[r2SCAN+rVV10] Sc2ZrCoCu2Al3 [Amm2], neutral Zr vacancy, 36-atom cell, from the pure elements (remark: doubtful: it includes the strain energy of another functional's geometry): formation energy = 3.74 eV
[r²SCAN] SnSi15 [P3m1], neutral Si interstitial, 64-atom cell, Si-rich (remark: doubtful: a label or description may not fit the structure that was computed): formation energy = 2.95 eV
[LDA] rhombohedral GeSi15 [No. 146], neutral vacant silicon site (Va_Si) (site 6 of 7), Si-rich case, periodic cell with 32 atoms (remark: doubtful: it includes the strain energy of another functional's geometry): formation energy = 2.04 eV
[PET-OMAD-S (machine-learned potential)] tetragonal ZnIr4La2Ge3 [No. 115], neutral vacant iridium site (Va_Ir) (site 1 of 3), 30-atom host supercell, chemical potentials taken from the elemental phases: formation energy = 1.58 eV
[r²SCAN] rhombohedral Y8SbTe4Se3 [No. 166], neutral vacant selenium site (Va_Se), 32-atom host supercell, chemical potentials taken from the elemental phases: formation energy = 4.72 eV
[SevenNet-l3i5 (machine-learned potential)] Zr6NO [R-3], neutral N vacancy, 32-atom cell, from the pure elements: formation energy = 3.26 eV
[BEEF-vdW] monoclinic Mo4VGe3 [No. 15], neutral molybdenum on the vanadium site (Mo_V), 32-atom host supercell, chemical potentials taken from the elemental phases (remark: doubtful: it includes the strain energy of another functional's geometry): formation energy = 0.54 eV
[PBEsol] tetragonal SnLa2CaO [No. 123], neutral vacant oxygen site (Va_O), 30-atom host supercell, chemical potentials taken from the elemental phases: formation energy = 6.63 eV
[PET-OMAD-S (machine-learned potential)] orthorhombic SnSb3 [No. 25], neutral vacant antimony site (Va_Sb) (next to 6 Sb), Sn-rich case, periodic cell with 32 atoms: formation energy = 1.26 eV
[rev-vdW-DF2] rhombohedral Mo4NbTa2Ti [No. 166], neutral titanium on the tantalum site (Ti_Ta), 32-atom host supercell, chemical potentials taken from the elemental phases (remark: doubtful: it includes the strain energy of another functional's geometry): formation energy = 0.36 eV
[HSE06] tetragonal Pt2Ta5Ti [No. 115], neutral vacant platinum site (Va_Pt), 32-atom host supercell, chemical potentials taken from the elemental phases (remark: doubtful: it includes the strain energy of another functional's geometry): formation energy = 6.15 eV
[LDA] rhombohedral AlGa2B2As5 [No. 160], neutral vacant arsenic site (Va_As) (next to 4 B), 30-atom host supercell, chemical potentials taken from the elemental phases (remark: doubtful: it includes the strain energy of another functional's geometry): formation energy = 4.07 eV
[r²SCAN] orthorhombic In7N2PAs4 [No. 44], neutral vacant nitrogen site (Va_N) (site 1 of 2), 28-atom host supercell, chemical potentials taken from the elemental phases: formation energy = 0.26 eV
[r2SCAN+rVV10] Y5S7 [C2/m], neutral S vacancy (site 4 of 4), 36-atom cell, S-rich: formation energy = 5.08 eV
[r2SCAN+rVV10] K3ReC4N4O2 [P-1], neutral O vacancy, 28-atom cell, from the pure elements: formation energy = 3.86 eV
[r²SCAN] tetragonal In3PAsSb [No. 115], neutral vacant indium site (Va_In) (next to 2 As and 2 P), 24-atom host supercell, chemical potentials taken from the elemental phases (remark: doubtful): formation energy = 4.13 eV
[SevenNet-0 (machine-learned potential)] tetragonal Pd2V3 [No. 139], neutral vacant vanadium site (Va_V) (13-fold site), V-rich case, periodic cell with 25 atoms: formation energy = 1.69 eV
[PET-MAD-S 1.6 (machine-learned potential)] Ca2Pt3PdGe4 [P-4m2], neutral Ca vacancy, 30-atom cell, from the pure elements: formation energy = 3.48 eV
[PBEsol] LaZr2NbO8 [C2], neutral O vacancy (3-fold site), 24-atom cell, from the pure elements: formation energy = 5.00 eV
[PET-OMat-S (machine-learned potential)] orthorhombic Ni3Fe5 [No. 65], neutral vacant nickel site (Va_Ni) (next to 10 Fe and 2 Ni), Ni-rich case, periodic cell with 32 atoms: formation energy = 1.90 eV
[r2SCAN+D3(BJ)] In2Ga2SeTe3 [P3m1], neutral In-on-Ga antisite (next to 1 In and 3 Se), 32-atom cell, from the pure elements: formation energy = -0.32 eV
[PBEsol] orthorhombic GaInAg2Sr [No. 44], neutral native gallium interstitial (Ga_i), 25-atom host supercell, chemical potentials taken from the elemental phases: formation energy = 0.81 eV
[SevenNet-l3i5 (machine-learned potential)] tetragonal NiPd2Sc [No. 123], neutral palladium on the scandium site (Pd_Sc), 32-atom host supercell, chemical potentials taken from the elemental phases: formation energy = 2.81 eV
[r2SCAN+D3(BJ)-ATM] tetragonal Ga5In3Sb8 [No. 115], neutral vacant indium site (Va_In) (site 1 of 2), 32-atom host supercell, chemical potentials taken from the elemental phases (remark: doubtful): formation energy = 2.00 eV
[PBEsol] orthorhombic CuSc2Y [No. 63], neutral scandium on the yttrium site (Sc_Y), 32-atom host supercell, chemical potentials taken from the elemental phases: formation energy = 0.18 eV
[PET-MAD-S 1.6 (machine-learned potential)] orthorhombic InWO4 [No. 65], neutral vacant tungsten site (Va_W), 24-atom host supercell, chemical potentials taken from the elemental phases: formation energy = 6.95 eV
[PET-OMat-S (machine-learned potential)] tetragonal Sn4Au3AgLa2 [No. 115], neutral vacant lanthanum site (Va_La), 30-atom host supercell, chemical potentials taken from the elemental phases: formation energy = 3.18 eV
[PBEsol] Ca5Bi3O12 [P-62m], neutral Ca vacancy (9-fold site), 40-atom cell, from the pure elements: formation energy = 6.14 eV
[PET-MAD-S 1.6 (machine-learned potential)] Y4GaN3 [P63/mmc], neutral Ga-on-Y antisite (6-fold site), 48-atom cell, from the pure elements: formation energy = 4.67 eV
[HSE06] Tl2O [R-3m], neutral Tl vacancy (site 2 of 2), 24-atom cell, O-rich (remark: doubtful: it includes the strain energy of another functional's geometry): formation energy = 0.51 eV
[HSE06] monoclinic In2Tl3I5 [No. 12], neutral vacant iodine site (Va_I) (next to 1 In and 5 Tl), 30-atom host supercell, chemical potentials taken from the elemental phases (remark: doubtful: it includes the strain energy of another functional's geometry): formation energy = 2.82 eV
[PBEsol] TiHfSSe3, neutral vacant titanium site (Va_Ti) in a sheet, 36-atom host supercell, chemical potentials taken from the elemental phases: formation energy = 5.80 eV